Computed values

* Ga$_{2}$MnZn$_{6}$ [#12]: r²SCAN average volume per atom 14.6 Å3/atom
* Au$_{2}$CoLa$_{8}$ [#12]: r²SCAN average volume per atom 30.3 Å3/atom